c-indium sesquioxide, complex formed by a Mg substitutional on In and a Mg substitutional on In, charge -1, spin 1/2, on the In site with 6 O at a mean 2.18 Å and the In site with 6 O at a mean 2.19 Å, about C1 symmetry, nucleus: In with 6 O at 2.14 to 2.24 Å, 4.69 Å from the atom with the most spin / HSE06 (remark: this charge is never the stable one) / quadrupole coupling eQVzz/h of ¹¹⁵In -84.6 MHz / field-gradient asymmetry η 0.84 / net spin on the atom (in its Voronoi cell) 0.001 electrons / net s spin on the atom (in its PAW sphere) -0.001 electrons / net d spin on the atom (in its PAW sphere) 0.002 electrons